{"compound": "polar orthorhombic (Pca21) Hf0.5Zr0.5O2 with Y on 12.5% of the cation sites and W on 6.25% of the cation sites", "system": "stress-free, one quasi-random Hf13Zr13Y4W2O64 cell, uniform polarization reversal through the tetragonal structure", "method": "DFT (LDA)", "remark": "not checked against measurements", "switching barrier [meV per formula unit]": 31.4, "energy of the reversed state relative to the start, with the dopants left in place [meV per formula unit]": 1.0, "spontaneous polarization (half the charge switched along c) [μC/cm²]": 52.8}
{"compound": "gaseous W(CH3O)3Cl2", "method": "ωB97X-D3(BJ)", "dipole moment [D]": 1.12}